We ran r2SCAN+rVV10 on Cd2GeAs4(001) [Pnma] on top of BN(110) [F-43m] and found that its work of separation is 0.428 J/m², its shortest distance across is 2.32 Å and its interface dipole is -1.09 eV. We ran r2SCAN+rVV10 on ZrSi2(010) [Cmcm] on top of SiO2(101) [P4_32_12], lattice match 2 (remark: this method failed a lab check: work of separation) and found that its work of separation is 2.15 J/m². We ran r2SCAN+rVV10 on ScGe(010) [Cmcm] on top of CoAl(110) [Pm-3m] and found that its work of separation is 2.56 J/m², its shortest distance across is 2.42 Å and its contact potential is -2.16 eV. We ran r2SCAN+rVV10 on Ru2Si(010) [Pnma] on top of YAg(110) [Pm-3m] and found that its work of separation is 3.30 J/m², its shortest distance across is 2.66 Å and its contact potential is 1.51 eV.